Computed values

SevenNet-0 (machine-learned potential) gives orthorhombic BaSrZr2O6 in Pmm2 a lowest optical phonon frequency at Γ (imaginary shown as negative) of 46.82 cm^-1. LDA predicts that orthorhombic boron nitride in Fmm2 (-1.2% equibiaxial strain in (010)) has a lowest optical phonon frequency at Γ (imaginary shown as negative) of 719.0 cm^-1. rigid-ion Morse (force field) gives B3 zinc monoxide (+3% equibiaxial strain in (111)) a lowest optical phonon frequency at Γ (imaginary shown as negative) of 425.3 cm^-1. PET-OMAD-S (machine-learned potential) predicts that tetragonal GeSi3 in P-4m2 (+3.6% (100) biaxial strain, out-of-plane dimension fixed) has a lowest optical phonon frequency at Γ (imaginary shown as negative) of 128.8 cm^-1.